Computed values

Q: What does r2SCAN+rVV10 give for Hf3ZrS6Se2 in Pm, No. 6 ((001) in-plane biaxial strain of +4.5%, no out-of-plane cell relaxation)?
A: The hole mass (harmonic mean over directions) is 0.748 m_e.